First-principles data

| Crystal | Symmetry | Method | Remark | Result |
|---|---|---|---|---|
| Au3Cu | I4/mmm | PET-OMAD-S (machine-learned potential) | without LO-TO splitting | highest optical phonon frequency at Γ 162 cm-1 |
| GeNiZn | Imma | DFT-r2SCAN | - | formation energy -0.08 eV/atom |
| CdP3SbSi2Zn | P1 | MACE-MPA-0 (machine-learned potential) | - | atomic volume 22.7 Å^3/atom |
| O2Sb2Se | I4/mmm | SCAN | - | formation energy -0.91 eV/atom |